Simulation summary

Formula  Symmetry  Case  Functional  Remark  Highest zone-center phonon frequency [cm⁻¹]
trigonal MgZn7S5Se3  P3m1  -  r²SCAN  without LO-TO splitting  396
Y2InAlN4  P3m1  -  GGA-PBEsol  without LO-TO splitting  744
BeCd4Se5  I-4  at 2 GPa  r²SCAN  without LO-TO splitting  463
orthorhombic MnFeInGa  Pmmm  under biaxial strain of -2% in the (010) plane  r²SCAN  without LO-TO splitting  236
HgMg3SeTe3  P3m1  -  GGA-PBEsol  without LO-TO splitting  294
monoclinic AgAu2TeSe3I  Cm  uniaxially strained by +3% along [001]  r²SCAN  without LO-TO splitting  220
rhombohedral nickel stannate (NiSnO3)  R-3  uniaxial ε_[11-20] = -2.25%, ε⊥ = 0  HSE  without LO-TO splitting  671
Mg4CdTe5  I-4m2  -  GGA-PBEsol  without LO-TO splitting  280
tetragonal Rb2Ca2PAs  P4mm  -  GGA-PBEsol  without LO-TO splitting  240
RbNa2H3  Immm  -  LDA  without LO-TO splitting  950
cubic CsSrIrH6  F-43m  -  r²SCAN  without LO-TO splitting  2011
tetragonal Na4Zn  I4/mmm  -  AM05  without LO-TO splitting  154
tetragonal AgZn2GaO4  I-42m  -  GGA-PBEsol  without LO-TO splitting  630
α-tungsten(VI) oxide  P4/nmm  [001], [110] shear strain component = +1.5%  r²SCAN  without LO-TO splitting  1055
tetragonal Heusler Rh2FeSb  -  -  r²SCAN  without LO-TO splitting  215
tetragonal Na2HgSiS4  I-42m  uniaxially strained by -3% along [110]  GGA-PBEsol  without LO-TO splitting  538